Simulation summary

At the scalar-relativistic MP2 level, an isolated pair of neutral He and Al atoms (lowest electronic state found, relative to the separate atoms) (remark: not checked against measurements) shows an interaction energy at a separation of 0.6 Å of 66.55 eV, an interaction energy at a separation of 0.7 Å of 40.91 eV, an interaction energy at a separation of 0.8 Å of 25.34 eV, an interaction energy at a separation of 0.9 Å of 15.91 eV, an interaction energy at a separation of 1 Å of 10.19 eV and an interaction energy at a separation of 1.1 Å of 6.699 eV.
At the r2SCAN+rVV10 level, tetragonal (P42/nmc) Hf0.5Zr0.5O2 with Sn on 6.25% of the cation sites and uncompensated vacancies on 1.56% of the O sites (stress-free, one quasi-random Hf15Zr15Sn2O63 cell) (remark: this method missed its lab check) shows a mean static k value at fixed strain of 56.9, a lowest principal static dielectric constant at constant strain of 18.9, an intermediate principal value of the clamped static dielectric tensor of 61.5 and a highest principal component of the static clamped-strain permittivity of 90.5.
According to HSE06 on r2SCAN geometries, an In atom (bonded to 5 O; 3.39 Å from the defect) at an O vacancy holding two H (charge +2; as one H on metal and a hydroxyl; the missing O was bonded to 2 Ga and 2 Zn; nearest metals Ga at 1.8 Å, Ga at 1.9 Å, Zn at 2.6 Å, Zn at 3.4 Å and Zn at 3.6 Å) in amorphous InGaZnO4 of low density (5.24 g/cm³) (remark: such values missed their lab check, which had only other elements; a learned potential made the glass; includes a lasting rearrangement of the glass) has a ¹¹⁵In C_Q of -263 MHz.
At the r2SCAN+rVV10 level, the reaction O-H* + SiMe3(OMe) + H2O → O-SiMe3* + MeOH + H2O (first ligand exchange) on α-cristobalite SiO2(101) with 4.9 single Si-OH groups per nm² (1.63 nm² simulation cell) shows a Bader charge of reacting Si (TS) of 3.03 e.
According to RPBE//rev-vdW-DF2, atomic H adsorbed on Al/Sc-terminated Al3Sc(111) precovered with 6.9 H per nm² (periodic surface cell of 2.03 square nanometres) (remark: the same calculation in rev-vdW-DF2 missed its lab check on clean surfaces; the search may have missed a lower arrangement of the layer; the clean surface's cell may differ in width) has an E_ads − E_ads(clean surface), positive if weaker of 0.25 eV.
At the harmonic transition-state theory on optB88-vdW//rev-vdW-DF2 level, the reaction CH3C(C)CH2* → CH3C(C)CH* + H* on Al/Co-terminated CoAl(110) (remark: the same calculation in rev-vdW-DF2 missed its lab check on barriers) shows a log10 k_f(200 °C) in s⁻¹ of 5.4, a log10 k_f(300 °C) in s⁻¹ of 6.7, a log10 k_f(400 °C) in s⁻¹ of 7.7 and a log10 of the reverse rate coefficient in s⁻¹ per surface site at 300 °C, for unit coverages of the reacting species of 5.1.
According to r2SCAN+rVV10, N2O on beta-Si3N4 (0001) having 6.0 OH/nm² plus 6.0 NH/nm² (non-dissociative adsorption, θ = 0.67 nm⁻²) (remark: the surface is metastable, as it has a lower form) has a total Bader charge summed over the adsorbate atoms, net of nuclear charge of -0.01 e and an adsorption-induced vacuum level shift of -0.05 eV.
At the rev-vdW-DF2 level, the reaction Ru(EtCp)(dmpd)(g) + 6 HCHO(g) → Ru(s) + 7 C2H2(g) + 6 CO(g) + 9 H2(g) (dmpd: 2,4-dimethylpentadienyl) (remark: this method missed its lab check, putting depositions too far uphill) shows a ΔE_rxn (electronic) of 19.88 eV, a ΔG at 200 °C with each gas at 1 bar of 7.28 eV, a ΔG at 300 °C with each gas at 1 bar of 5.14 eV and a ΔG at 400 °C with each gas at 1 bar of 2.96 eV.
At the r2SCAN-D4//PBE0-D3(BJ) level, the gas-phase reaction Sb(iBu)3 → SbH(iBu)2 + Me2C=CH2 (remark: not checked against measurements) shows a one-step activation enthalpy at 298 K of 226.2 kJ mol⁻¹.
According to PBEsol ΔSCF on r2SCAN+rVV10 geometries, a Co atom (bonded to 3 C and N, and to Si and Ni of the surface) of intact adsorbed Co(CO)3(NO) on clean NiSi(010) surface (indexed in Pnma with b as the shortest axis) (θ = 0.89 nm⁻²) (remark: its lab check passed, but had no case like this; the thin slab distorts; the surface is metastable, as it has a lower form; partly dissociated, with a bond stretched by over 18%; its calibration, in a metal, may not carry over; a bond of the surface opens; less sure for a transition metal in a compound) has a Co 2p3/2 BE (vs. E_F, one-point calibration to experiment) of 779.72 eV.
According to ωB97M-V//ωB97X-D3(BJ), gaseous BOCl2 (name: dichlorooxoboron) (remark: spin-contaminated; not a one-electron transition, so may not be a spectrum's first strong band) has an energy change of the cation on relaxation from the neutral geometry (with rearrangement) of -1.75 eV.
At the HSE06 ΔSCF on r2SCAN+rVV10 geometries level, an F atom (bonded to Hf of the surface; accepting an H bond from O) of reacted HF (split into F (on Hf) and H (on O)) on clean m-HfO2(001) (θ = 0.95 nm⁻²) (remark: not checked against measurements; the surface is metastable, as it has a lower form; other products may be lower) shows a ΔBE(F 1s) vs. F bonded to H in HF(g) of -3.88 eV.
According to ωB97M-V/SMD//B3LYP-D4, the O–O-preserving pathway for Nb–N cleavage by H2O2(aq) in a NbO(OH)2-NHNbO(OH)2 cluster representing the oxidized surface of niobium nitride (3 added explicit waters, c(etchant) = 1 mol/L, via initial addition of the new group to the metal) (remark: this method missed its lab check; includes the metal's uptake of water; the metal may hold too few waters; forms with a further bridge, which can be much lower, were left out) has an E_el(reactant complex) − E_el(separated reactants) of -132.7 kJ mol⁻¹, an electronic energy of TS1 (Nb–O bond formation) relative to the isolated reactants of -128.5 kJ mol⁻¹, an electronic energy of the 1st intermediate (target bond intact, non-water ligand added to the metal) minus the sum of the electronic energies of the isolated reactants of -139.2 kJ mol⁻¹, an electronic energy of the second transition state (hydrogen transfer) with respect to the isolated reactants of -110.6 kJ mol⁻¹, an electronic energy of IM2 (uncleaved, with a new non-water group attached to the metal) relative to the sum of the isolated reactant energies of -123.4 kJ mol⁻¹ and an electronic energy change from the isolated reactants to the product complex of -222.4 kJ mol⁻¹.
At the vdW-DF2 level, MgCp2 adsorbed on bare Cu(111) (non-dissociative adsorption, θ = 1.14 nm⁻²) (remark: partly dissociated, with a bond stretched by over 18%; at best metastable, as a reacted form is lower in r2SCAN+rVV10) shows a d_min(Mg_ads-Cu_surf) of 2.71 Å.
At the DFT-r2SCAN level, a near-interface C dangling bond (three C–Si back bonds) in polar-face 4H-SiC/SiO2 after Cl addition (d = 0.9 Å into 4H-SiC, interface 2: SiO2/C-face 4H-SiC(000-1)) (remark: one site in one model; the site was built around H, so may be tight; a lower structure may be missing; not checked against measurements) shows a binding energy with respect to atomic Cl (positive = exothermic binding), q = 0 → 0 of 2.34 eV, a binding energy of Cl relative to the gas-phase atom (Fermi energy at the valence-band maximum of 4H-SiC, positive if favourable) of 2.34 eV, an energy released on binding a free Cl atom with the Fermi level in the middle of the 4H-SiC band gap of 2.34 eV and a chlorine binding energy referenced to the isolated atom in the n-type limit (Fermi energy at the CBM of 4H-SiC, positive if favorable) of 1.18 eV.
According to ωB97X-D3(BJ), the reaction of Al(CH3)3 with H2O2 to form Al(CH3)2(OOH) and CH4 in the gas phase has a length of the reacting Al–C bond in the first reactant of 1.96 Å, a Mayer bond index for the Al-C bond that reacts in the first reactant of 1.05, a Hirshfeld charge q_Al in reactant 1 of 0.59 e, a second reactant's reacting H–O bond length of 0.97 Å and a Mayer's bond order for the reacting hydrogen-oxygen bond in the second-listed reactant of 0.98.